Simulation summary

r²SCAN+rVV10 predicts that an adsorbed Ru monomer on Rh(111) stretched biaxially by 3% (remark: not checked against measurements; functionals disagree on its spin; the slab's magnetism may be an artefact) has an activation energy for adatom hopping along the easiest direction of 0.212 eV.
HSE06 on r²SCAN geometries gives an In atom (neighbours O at 2.03, 2.09, 2.12, 2.24 and 2.26 Å; nearest metal Zn at 3.01 Å; 3.2 Å from the defect) at interstitial H (charge 0; as H on metal; nearest metals Zn at 1.8 Å, Zn at 2.0 Å, In at 2.3 Å, In at 3.0 Å and Zn at 3.1 Å) in amorphous In-Zn oxide (In:Zn = 1:3) (remark: a learned potential made the glass; the structure isn't a minimum in HSE06; this form is never the stable one in HSE06) a spin-up minus spin-down s-electron count in the atomic PAW sphere of -0.002 electrons, a p-electron spin moment of the atom within its PAW sphere of -0.002 electrons and a d component of the site-projected spin magnetisation (PAW sphere) of 0.000 electrons.
B3LYP-D4/C-PCM predicts that the intermediate in the aqueous cleavage of the Ge-H bond of GeH(GeH3)2-H (a cluster model of germanium) by OH⁻ (no further explicit waters, etchant at 1 mol/L, direct path with no adduct; at this point: with the bond broken and a new group on the center) has a Ge–H distance to the leaving group of 3.463 Å, a germanium–oxygen distance in the new bond of 1.820 Å and a ∠(new ligand–central atom–leaving group) of 41 deg.
PBEsol ΔSCF on r²SCAN+rVV10 geometries predicts that a surface Co atom (bonded to 9 Co, and to Mo of the adsorbate; 0.1 Å below the adsorbate-free surface's top heavy atom) beside intact adsorbed MoO2Cl2 on Co(0001) (clean surface) (adsorbed at an areal density of 1.19/nm²) (remark: its lab check passed, but had no case like this; partly dissociated, with a bond stretched by over 18%; at best metastable, as a reacted form is lower; about the mean of a spin-split line) has a Co 2p3/2 relative binding energy (substrate line set to zero) of -0.03 eV.
PBE0-D3(BJ)//ωB97X-D3(BJ) predicts that the gas-phase dissociative ionization e⁻ + Cu(PMe3) → Cu⁺ + PMe3 + 2 e⁻ (remark: not checked against measurements) has a minimum energy thermochemically required for the reaction at 0 K of 8.86 eV.
rev-vdW-DF2 predicts that the reaction Ru(dmbd)(CO)2* → Ru(dmbd)(CO)* + CO* on Ru(10-11) (dmbd: 2,3-dimethylbutadiene) (remark: this method missed its lab check) has an activation energy from the adsorbed reactant of 0.28 eV.
PBE0-D3(BJ)/SMD//B3LYP-D4 with 12 explicit outer waters gives the aqueous half-reaction [Sn(H2PO4)(OH)3(H2O)2] + 2 e⁻ ⇌ [Sn(HPO4)(OH)2]²⁻ + 3 H2O (ligand, in any protonation state: phosphate) (remark: the method's mean absolute error on like measurements is 0.19 V) a standard redox potential (vs. SHE) of 0.02 V.
DFT (r2SCAN) predicts that the CTB on (111) in Ag (silver) [Fm-3m] (2% biaxial compressive strain in the plane) (remark: rough) has an expansion normal to the fault plane of 0.01 Å.
DD-PBE0 on HSE06 geometries gives Ge on Si's site next to Zn on Si's site in diamond cubic Si [Fd-3m] (charge -1, spin 1/2, about Cs symmetry, nucleus: Si with 4 Si at 2.36 Å, 3.81 Å from the atom with the most spin, mean of 2 alike) (remark: sensitive to the k-mesh; the isotropic part lacks core polarization) a ²⁹Si isotropic hf coupling (Axx + Ayy + Azz)/3 of -15.1 MHz and an anisotropic part b of the silicon-29 hyperfine interaction (where A∥ = a + 2b) of -4.60 MHz.
LAK on r²SCAN geometries predicts that an O atom (bonded to 3 Ga; 2.68 Å from the defect) at interstitial H (charge -1; as H on metal; nearest metals Ga at 1.8 Å, In at 2.0 Å, In at 2.7 Å, In at 3.0 Å and Ga at 3.0 Å) in a-InGaZnO (In:Ga:Zn = 2:2:1) (remark: such values missed their lab check; a learned potential made the glass; usually not the lowest form at this charge) has a NQCC C_Q for ¹⁷O of 5.29 MHz.
RPBE//rev-vdW-DF2 predicts that the loss of one H atom from adsorbed AlHCl to the Ir(111) surface, leaving AlCl* and H* (remark: this method puts whole depositions too far uphill; a bond is so stretched that an adsorbate may be little more than its pieces) has a surface reaction energy ΔE, each adsorbate in its own cell of 0.09 eV.
r²SCAN-D4//ωB97X-D3(BJ) predicts that gaseous SnO(OH) (name: hydroxooxotin) (remark: not checked against measurements) has a vertical IE of 10.04 eV, an adiabatic ionization energy (rearranged cation) of 8.91 eV, an EA_v of 2.43 eV, an electron affinity (adiabatic) of 2.71 eV and an anion VDE of 2.86 eV.
DFT (r2SCAN) predicts that BN [F-43m] (in shear on (111) along [1-10], other stresses relaxed) has a shear modulus G at small strain of 361 GPa.
CCSD(T)//ωB97X-D3(BJ) gives dissociative electron ionisation of isolated Ru(CO)2 (products: Ru(CO), CO⁺, 2 e⁻) (remark: not checked against measurements) a minimum energy thermochemically required for the reaction at 0 K of 15.90 eV.
rev-vdW-DF2 predicts that lone titanium adatom on suspended monolayer 1H-TaS2 with one oxygen dopant replacing an S atom of the upper face (relaxed adsorption configuration, approached from below) (remark: the same calculation in r2SCAN+rVV10 missed its lab check) has a h above the central plane of the sheet of -2.27 Å.
r²SCAN+rVV10 gives antiparallel bilayer SnS2 with AbC AcB stacking (out-of-plane pressure of 2 GPa, stacking labeled bottom to top, anions in uppercase) (remark: not checked against measurements) a vertical distance between the nearest atomic planes of adjacent layers of 2.790 Å, an electrostatic potential offset between vacuum plateaus (top minus bottom) of 23.4 mV, an interlayer shear mode (SM) frequency for rigid layers of 26.8 1/cm, an interlayer breathing mode of rigid layers of 45.8 1/cm, a difference in mean electrostatic potential at the atomic sites (upper layer minus lower) of 23.0 mV and a transferred electron density Δn (bottom layer → top layer) of -0.77 ×10¹² cm⁻².
RPBE predicts that Al2O3 (alumina) [R-3c] (corundum structure, uniaxial compression along [10-10], all other stress components relaxed) has a σ_true (compression positive) at compressive strain ε = 0.8% of 3.02 GPa, a σ_true (compression positive) at compressive strain ε = 2% of 7.79 GPa, a σ_true (compression positive) at compressive strain ε = 4% of 16.4 GPa, a σ_true (compression positive) at compressive strain ε = 6% of 25.9 GPa, a σ_true (compression positive) at compressive strain ε = 8% of 36.1 GPa and a σ_true (compression positive) at compressive strain ε = 10% of 47.2 GPa.
hybrid DFT (HSE06) gives N on O's site next to interstitial H in HfSiO4 [I41/amd] (charge -1, spin 1/2, about C1 symmetry, nucleus: Si with 4 O at 1.61 to 1.63 Å, 3.68 Å from the atom with the most spin) (remark: this charge is never the stable one; the isotropic part lacks core polarization) a ²⁹Si isotropic hf coupling (Axx + Ayy + Azz)/3 of -1.56 MHz and an anisotropic part b of the silicon-29 hyperfine interaction (where A∥ = a + 2b) of -1.13 MHz.
hybrid DFT (HSE06) gives an O_N center in Si2N2O (disilicon dinitride oxide) [Cmc2_1] (spin-1/2 center with charge 0 and roughly C1 symmetry) (remark: this charge is never the stable one) a total nitrogen spin population of 0.21 electrons, a total oxygen spin population of 0.14 electrons and a total silicon spin population of 0.65 electrons.
DFT (r2SCAN) predicts that V_O + 1H defect complex in a-InGaZnO4 (3 K/ps quench) (H attached to both Ga (1.65 Å) and Zn (1.71 Å), 2.62 Å from the closest O, charge state q = +1) (remark: a learned potential made the glass; this method's wavenumbers just missed their lab check) has a highest harmonic vibrational frequency of H of 1683 1/cm and a Bader atomic charge of H of -0.45 e.
DFT (r2SCAN) gives Cd on Ga's site in β-Ga2O3 [C2/m] (charge -1, on the Ga site with 6 O at 1.94 to 2.07 Å) a Bader charge on a single O atom at 3.2 Å from the defect centre of -1.30 e, an average Bader charge of 2 Ga atoms 3.3 Å from the defect center of 1.90 e and a Bader charge on a single Ga atom at 3.4 Å from the defect centre of 1.91 e.
PBE0-D3(BJ)//ωB97X-D3(BJ) gives the gas-phase dissociative ionization e⁻ + In(CH2tBu)Cl2 → InCl2⁺ + CH2tBu + 2 e⁻ (remark: not checked against measurements) a minimum energy thermochemically required for the reaction at 0 K of 10.68 eV.
ωB97M-V without VV10//ωB97X-D3(BJ) predicts that gaseous InMe2(NEt2) (name: (diethylamido)dimethylindium) (remark: not checked against measurements) has an α_iso (static, electronic) of 18.5 Å³.
r²SCAN+rVV10 predicts that an anatase cell of 8 TiO2 units with 1 Mg and 2 Sb occupying Ti positions (lowest-energy configuration found, zero stress, space group P2) (remark: not checked against measurements) has an ECoN(Sb) of 6, a maximum atomic displacement of Sb relative to its ideal position of 0.01 Å, a mean magnesium–ligand distance of 2.059 Å, a shortest Mg–ligand distance of 2.032 Å, an ECoN(Mg) of 5.9 and a maximum atomic displacement of Mg relative to its ideal position of 0.00 Å.
transition-state theory on PBE0-D3(BJ) gives the gas-phase reaction Mg(Me-amd)2 + H2O → Mg(OH)(Me-amd) + HMe-amd (Me-amd: N,N'-dimethylacetamidinato) (remark: not checked against measurements; the saddle lies below the separated products; the reactants first form a complex; the barrier from the reactants' complex may be much higher) a log10 k_eff (s⁻¹) per molecule at 100 Pa co-reactant pressure and 200 °C of 3.5, a log10 k_eff (s⁻¹) per molecule at 100 Pa co-reactant pressure and 300 °C of 4.5 and a log10 k_eff (s⁻¹) per molecule at 100 Pa co-reactant pressure and 400 °C of 5.3.
DFT (r2SCAN) gives interstitial C in diamond-cubic Ge [Fd-3m] (at the measured lattice, charge 0, Cs symmetry, local vibrational mode: the 2nd highest of 3) (remark: the ground state's spin is unsure) a harmonic vibrational wavenumber of 736 1/cm, an ω_harm (64-site cell, 1 k-point) of 768 1/cm and a harmonic wavenumber ν̃ with the defect's carbon-12 atom replaced by carbon-13 of 709 1/cm.
ωB97M-V//ωB97X-D3(BJ) predicts that gaseous ZnCl(OCH2CF3) (name: chloro(2,2,2-trifluoroethoxo)zinc) has a Zn 4s contribution to the orbital occupied by the extra electron at the optimized anion geometry of 59 %, a Cl 3p contribution to the orbital occupied by the extra electron at the optimized anion geometry of 11 %, an O 2p contribution to the orbital occupied by the extra electron at the optimized anion geometry of 6 %, a proportion of the added electron's orbital lying outside the occupied shells of the free atoms at the optimized anion geometry of 19 % and an rms radius of the anion orbital holding the extra electron after geometry relaxation of 2.0 Å.
ωB97M-V//ωB97X-D3(BJ) gives the gas-phase dissociative ionization e⁻ + AcOMe → CH3C(O)OCH2⁺ + H + 2 e⁻ (parent molecule: methyl acetate) a minimum energy thermochemically required for the reaction at 0 K of 11.32 eV.
B2GP-PLYP-D3(BJ)//ωB97X-D3(BJ) predicts that the dissociation of C6F14 into CF3CF2CFCF2CF2CF3 and F in the gas phase (parent molecule: perfluorohexane) (remark: not checked against measurements) has a BDE(0 K) of 4.71 eV.
DFT (r2SCAN) predicts that an O atom (bonded to 1 In, 1 Ga and 1 Zn at 1.78 to 2.13 Å) in a-InGaZnO (In:Ga:Zn = 2:1:1) (pristine, quenched model 7) (remark: such values missed their lab check; a learned potential made the glass) has a NQCC C_Q for ¹⁷O of 3.71 MHz and an asymmetry ηQ of the quadrupole coupling tensor of 0.52.
rev-vdW-DF2//r²SCAN+rVV10 gives the reaction Mo(C6H6)2 → Mo(C6H6)* + C6H6* on bare W(110) slab (1.13 nm² supercell) (remark: r2SCAN+rVV10 missed its lab check on barriers; a higher saddle may lie on the way; a structure isn't fully relaxed; crowded by its periodic images) an apparent activation energy relative to the separated reactants of -3.12 eV.
r²SCAN+rVV10 predicts that Cu(111) under 1.5% of biaxial tension has an Ed − EF (outermost-layer Cu atoms) of -2.57 eV.